| Crystal | Symmetry | System | Method | Result | measured |
|---|---|---|---|---|---|
| potassium tin oxide (K2Sn2O3) | No. 199 | - | r2SCAN+rVV10 | ΔHf -1.64 eV/atom | - |
| NaZnInSeS2 | No. 160 | - | r2SCAN | ionisation energy of a hydrogen-like donor 18.8 meV; orbit radius of a donor electron in the hydrogenic model 30.7 Å; static relative permittivity εr screening a point charge 12.4 | - |
| Be2Si2C3 | P42/nmc | - | r2SCAN | average volume per atom 8.8 Å^3/atom | - |
| Hf2ZrPbB5 | Cmmm | - | r2SCAN | calculated bandgap energy 0.00 eV | - |
| tetragonal inverse spinel magnesium orthostannate | - | - | HSE06 | calculated bandgap energy 4.75 eV | - |
| gold scandium gallium oxide (AuSc18Ga5O36) | No. 147 | - | HSE06 | average volume per atom 11.5 Å^3/atom | - |
| Be24C9N4 | No. 87 | - | r2SCAN | density ρ 2.50 g/cm3; signed distance to the hull of all other phases (positive above) 41 meV atom⁻¹; atomisation energy per atom 5.32 eV/atom | - |
| AlN | P42/mnm | - | r2SCAN | shear elastic modulus 109 GPa; E 276 GPa | AlN (P63mc): shear modulus = 131 GPa, Young's modulus = 320 GPa (ceramic, 170 W/m/K grade substrate) |
| CuGa2AsTe2 | I-4m2 | (100) surface | r2SCAN+rVV10 | surface energy 0.65 J/m^2 | - |
| BaB3 | P4/mmm | no spin | r2SCAN+rVV10 | average volume per atom 16.3 Å^3/atom | - |
| Zr2CuSb3 | P21/m | no spin | r2SCAN | density ρ 7.50 g/cm3; atomisation energy per atom 4.34 eV/atom; Fermi-level density of states 0.347 per eV per atom | - |
| zirconium pyroarsenate | No. 4 | - | r2SCAN | total magnetic moment per atom 0.00 μB/atom | - |
| hollandite titanium dioxide | - | - | r2SCAN+U | calculated smallest valence-to-conduction band separation at the same k-point 3.20 eV | TiO2 (anatase, I41/amd): smallest direct gap = 3.5 eV |
| yttrium platinum boride (YPt2B) | No. 180 | (11-21) slab | BEEF-vdW, on RPBE's structures | BEEF-vdW oxygen adsorption energy E_ads -2.81 eV | - |
| manganese iron antimonide (MnFeSb) | No. 129 | - | r2SCAN | average volume per atom 17.6 Å^3/atom | - |
| Y3Si2N | No. 127 | - | r2SCAN | total magnetic moment per atom 0.00 μB/atom | - |